{"compound": "aluminum nitride", "system": "carbon-on-aluminum substitution (C_Al), net charge -1, off-centre C in the optimised geometry", "method": "HSE06 hybrid DFT", "distance from C to N (the nearest N among the neighbors of C and of its starting site) [Å]": 1.56, "stretching force constant between C and N (the nearest N among the neighbors of C and of its starting site) [eV/Å²]": 6.0, "distance from C to N (the 2nd to 3rd nearest N among the neighbors of C and of its starting site) [Å]": 1.58, "stretching force constant between C and N (the 2nd to 3rd nearest N among the neighbors of C and of its starting site) [eV/Å²]": 5.5, "distance from C to Al (the 2 nearest Al among the neighbors of C and of its starting site) [Å]": 2.23, "stretching force constant between C and Al (the 2 nearest Al among the neighbors of C and of its starting site) [eV/Å²]": 3.4}